DFT-r2SCAN gives Ge9C in R3m, no. 160 (with the lattice vectors of Si9C) an electronic density of states near the Fermi level (within about 0.2 eV) of 0.052 states/eV per atom.
DFT-HSE06 predicts that Cd3Sb2 in P-3m1 (on the lattice of In3Sb2) has an electronic density of states near the Fermi level (within about 0.2 eV) of 0.324 states/eV per atom.
DFT-HSE06 gives YRhIn2 in Cmcm, no. 63 (biaxially strained by +1.6% in the (100) plane) an electronic density of states near the Fermi level (within about 0.2 eV) of 0.480 states/eV per atom, an energy difference ΔE with respect to the unstrained lattice of 2.357 meV per atom and an avg. in-plane stress (+ = tension) of 0.772 GPa.
DFT-r2SCAN predicts that Cu3Co4Ge2 in P-3m1 has an electronic density of states near the Fermi level (within about 0.2 eV) of 0.639 states/eV per atom, a spin polarization around the Fermi energy of -33.73 % and a largest atomic spin magnetic moment of 1.553 Bohr magnetons.
DFT-HSE06 predicts that Sc3As2S in Immm, no. 71 (at 20 GPa) has an electronic density of states near the Fermi level (within about 0.2 eV) of 0.195 states/eV per atom.
MS1 predicts that TiV2Ir in F-43m, no. 216 has an electronic density of states near the Fermi level (within about 0.2 eV) of 0.761 states/eV per atom and an average electron speed at the Fermi level of 3.767 10⁵ m/s.
vdW-DF-cx predicts that Au2CuSn in R3m, no. 160 has an electronic density of states near the Fermi level (within about 0.2 eV) of 0.350 states/eV per atom and an average electron speed at the Fermi level of 9.585 10⁵ m/s.
TM predicts that TaW2Mo in Immm, no. 71 (at 16 GPa) has an electronic density of states near the Fermi level (within about 0.2 eV) of 0.373 states/eV per atom and an average electron speed at the Fermi level of 8.084 10⁵ m/s.
PBEsol+SOC gives MgPd3Pt2 in P-3m1, no. 164 an electronic density of states near the Fermi level (within about 0.2 eV) of 0.929 states/eV per atom.
DFT-r2SCAN gives ZrPd2Ga in Fm-3m an electronic density of states near the Fermi level (within about 0.2 eV) of 0.639 states/eV per atom and an average electron speed at the Fermi level of 4.072 10⁵ m/s.
DFT-HSE06 gives BaRh2Zn3 in P6/mmm, no. 191 an electronic density of states near the Fermi level (within about 0.2 eV) of 0.179 states/eV per atom.
DFT-r2SCAN gives VZr2 in P6/mmm, no. 191 an electronic density of states near the Fermi level (within about 0.2 eV) of 0.773 states/eV per atom, an average electron speed at the Fermi level of 3.143 10⁵ m/s, a spin polarization around the Fermi energy of 40.60 % and a largest atomic spin magnetic moment of 2.056 Bohr magnetons.